Computed values

Task: estimate the PBEsol on HSE06 geometries result for the model's only Zr atom bonded to eight O in the amorphous Hf0.5Zr0.5O2 in a stack of Hf0.5Zr0.5O2 on Si(001) with an interfacial SiO2 layer (remark: atoms' shifts narrowly missed their lab check; one small model of the interface).
Answer: Zr 3d binding energy shift in the initial-state approximation, relative to the average binding energy in the interior of the amorphous Hf0.5Zr0.5O2 0.31 eV

Q: What does PBEsol on HSE06 geometries give for the model's only Zr atom bonded to six O in the orthorhombic Hf0.5Zr0.5O2 in a stack of orthorhombic Hf0.5Zr0.5O2(100) film on an amorphous Al2O3 substrate (remark: atoms' shifts narrowly missed their lab check; one small model of the interface; the alloy is an ordered stand-in)?
A: The initial-state Zr 3d binding-energy shift (relative to the mean line inside the orthorhombic Hf0.5Zr0.5O2) is -0.37 eV.